Calculations on AlCl3 adsorbed on α-cristobalite SiO2(101) with 4.9 Cl per nm² (molecular adsorbate, areal density 0.61 nm⁻²) with rev-vdW-DF2//r²SCAN+rVV10 (remark: not checked against measurements) yield an E(adsorbate/surface) − E(surface) − ½E(Al2Cl6) of 0.13 eV.

Calculations on a Hf atom (bonded to 7 O at 1.93 to 2.26 Å; 2.7 Å from the defect's centre; 1.3 Å into the orthorhombic Hf0.5Zr0.5O2 from the interface) at interstitial H (charge +1; 4.0 Å into the orthorhombic Hf0.5Zr0.5O2 from the interface) in a stack of layer of (100)-oriented o-Hf0.5Zr0.5O2 with an amorphous SiO2 underlayer with r²SCAN ΔSCF on HSE06 geometries (remark: atoms' shifts narrowly missed their lab check; one small model of the interface; the alloy is an ordered stand-in; the frozen core made Hf's shifts 21% too large in test molecules) yield a core-level Hf 4f binding-energy shift (relative to the mean line inside the orthorhombic Hf0.5Zr0.5O2 without the defect) of 0.21 eV.

With HSE06 on r²SCAN+rVV10 geometries, we obtain for Mg_Al at the 180° domain wall parallel to (21-30) in hexagonal wurtzite AlN (inversion domain boundary (IDB*) stepping via migration of its kinks, kink spacing 2½ cells, +4% biaxial strain normal to the polar axis, q = -1, 83 Å² of wall per defect) (remark: not checked against measurements) a DW migration barrier, defect-free, same wall area of 0.654 eV.

With r²SCAN+rVV10, we obtain for pyridine adsorbed on clean TiN(100) surface (A = 1.16 nm² per cell) (remark: not checked against measurements) an E_ads of the molecule (negative = bound) of -1.34 eV.

Calculations on an O atom (bonded to 2 In and 1 Zn; to 3 In and 1 Zn without the defect; 3.18 Å from the defect) at an O vacancy holding one H (charge +1; as H on metal; the missing O was bonded to 3 In and 1 Zn; nearest metals Zn at 2.1 Å, In at 2.1 Å, In at 2.6 Å, In at 3.1 Å and In at 3.2 Å) in non-crystalline In-Zn oxide of metal composition In:Zn = 1:2 with DFT-r2SCAN (remark: not checked against measurements; a learned potential made the glass; without the cell's charged background, about 0.2 eV higher per unit of positive charge; with the core hole its sign may differ) yield a ΔEB(O 1s, initial state) with respect to the pristine-film O average of -0.16 eV and a defect-induced initial-state shift in the O 1s binding energy of the same atom of -0.18 eV.

Calculations on Au_i migration in hexagonal Si3Ti5 (P63/mcm) with DFT-r2SCAN (remark: not checked against measurements) yield an activation energy for migration in the [001] direction of 0.51 eV, an Em (3D), upper bound of 3.56 eV, a dissolution energy of Au at the rate-limiting saddle point (reference: bulk gold) of 1.86 eV, an energy cost of the true interstitial over the most stable form, where it replaces a host atom on its site of 0.36 eV and an Em for the direct interstitial mechanism, solute never residing on a host site of 0.15 eV.

With harmonic transition-state theory on rev-vdW-DF2, we obtain for the reaction of adsorbed CuCl with adsorbed Si to give adsorbed Cu and adsorbed SiCl on the (111) surface of copper (remark: this method missed its lab check on barriers; the saddle is only one stage's, and another may be higher; DFT didn't follow the whole path) a log10 of the reverse reaction rate per site in s⁻¹ at unit coverages and 300 °C of 11.2.

Calculations on Ru(cyclo[C(CHCH3)CHCHCHCH])(ads) on ruthenium (0001) with rev-vdW-DF2 (remark: this method missed its lab check) yield a formation energy referenced to solid Ru and gas-phase CH4 and H2 of 6.34 eV.

Calculations on a surface W atom (bonded to H and 10 W; level with the adsorbate-free surface's top heavy atom; one of 2 alike) beside reacted HexSH (split into C6H13S (on W) and H (on W)) on bare W(110) surface (adsorption density 0.88 nm⁻²) with r²SCAN+rVV10 (remark: other products may be lower) yield a tungsten–hydrogen bond length of 1.90 angstrom, a W-W bond length (min) of 2.69 angstrom and a longest W-W bond distance of 3.16 angstrom.

Calculations on the dissociation of adsorbed RuCl(CO)3 into adsorbed Ru(CO)3 and adsorbed Cl on the Ru/Si-terminated (110) surface of CsCl-type RuSi with rev-vdW-DF2 (remark: this method puts whole depositions too far uphill) yield a reaction energy at infinite separation of the adsorbed species of 0.06 eV.

Calculations on the antipolar Pbca phase of Hf0.5Zr0.5O2 with 6.25% Si substitution on the cation sublattice (polar-phase (001) in-plane lattice, ε∥ = 0%, this phase in its lowest-energy epitaxial orientation, single quasirandom Hf15Zr15Si2O64 supercell) with DFT-r2SCAN (remark: not checked against measurements) yield a min(apc, bpc, cpc) of 5.034 angstrom, an intermediate pseudocubic lattice parameter of 5.058 angstrom and a long-axis lattice parameter of the pseudocubic cell of 5.320 angstrom.

With DFT-r2SCAN, we obtain for the 24 In atoms in a-InGaZnO4 (sample 3, generated by quenching, no defect introduced) (remark: not checked against measurements; a learned potential made the glass) an initial-state In 1s core-electron binding energy (CEBE) relative to the mean of all In atoms, averaged across the 12 with bonds to 5 O of 0.07 eV and an initial-state In 1s core-electron binding energy (CEBE) relative to the mean of all In atoms, averaged across the 12 with bonds to 6 O of -0.07 eV.

Calculations on the band of the symmetric Si-C stretch of CH3 bonded to Si (mixed with the motion of the slab's own bonds; one mode per cell) at the reacting site after the step SiMe3(NMe2) → SiMe3* + NMe2* on bare α-Al2O3(0001) (1.4 nm² cell) with DFT-PBEsol (remark: not checked against measurements; the product may have lower forms; rough, from few k-points) yield an IIR per cell (in-plane, x + y) of 27 km/mol.

Calculations on IrF3(ads) → IrF2(ads) + F(ads) on IrAl(110) with mixed Al/Ir termination with r²SCAN+rVV10//rev-vdW-DF2 (remark: this method puts whole depositions too far uphill) yield a reaction energy at infinite separation of the adsorbed species of 0.09 eV.

Calculations on CH2CHCH2* → CH2CCH2* + H* on Ir(111) with optB88-vdW//rev-vdW-DF2 (remark: the same calculation in rev-vdW-DF2 missed its lab check) yield an activation barrier relative to the adsorbed reactant of 0.51 eV.

Calculations on the aqueous cleavage of the Si-O bond of Si(OSi(OH)3)(OH)2-OSi(OH)3 (a cluster model of SiO2) by H3PO4 (3 additional explicit H₂O, etchant at 1 mol L⁻¹, associative reaction path) with r²SCAN-D4/SMD//B3LYP-D4 (remark: this method missed its lab check) yield a G_rel of the reactant complex (RC) at 25 °C, with the infinitely separated reactants set to zero of -3.3 kJ mol⁻¹, a ΔG‡(TS1) vs. separated reactants (Si–O formation, 25 °C) of 54.4 kJ mol⁻¹, a ΔG(INT) vs. separated reactants (adduct, 25 °C) of 46.4 kJ mol⁻¹, a ΔG‡ of the second TS (Si–O scission with H transfer, 25 °C) measured from the separated reactants of 52.6 kJ mol⁻¹ and a ΔGPC relative to isolated reactants (T = 25 °C) of 7.9 kJ mol⁻¹.